Simulation summary

1. SiSn (P3m1), +2.4% biaxial strain in the (10-10) plane, other dimensions held: HISS electronic density of states near the Fermi level (within about 0.2 eV) 0.075 states/eV per atom
2. Au1 In2 Sn2 (P3m1): SOGGA electronic density of states near the Fermi level (within about 0.2 eV) 0.409 states/eV per atom
3. S1 Se1 Ti1 (Pmn21): r2SCAN+rVV10 lowest q = 0 optical phonon frequency ν_opt (minus sign if imaginary) 20.17 cm-1
4. Ga2Al5P4As3 (R3m): PET-MAD-S 1.6 (machine-learned potential) (remark: without LO-TO splitting) highest-frequency Γ mode without LO–TO splitting 459 cm-1